First-principles data

transition-state theory on r2SCAN+rVV10 run on amorphous HfO2 with 6.7 OH per nm², reaction O-H* + GaCl3 → O-GaCl2* + HCl at a full inhibitor layer of (dimethylamino)trimethylsilane (bound by SiMe3(NMe2) + H* → SiC3H9* + C2H7N; 2.5 per nm²), 1.19 nm² cell, gas at 10 Pa (remark: not checked against measurements; from a constrained structure, not a true saddle; one patch of a glass that a learned potential made; the top may be a constrained point on the way into the layer; with estimated vibrations) finished: Arrhenius activation energy of the reaction from the adsorbed state at 250 °C = 1.60 eV, log10 of the prefactor of the reaction from the adsorbed state in s⁻¹ at 250 °C = 13.1, base-10 logarithm of the unimolecular rate constant from the adsorbed state in s⁻¹ at 250 °C = -2.3, decadic logarithm of the reaction probability per incident molecule at 250 °C = -2.4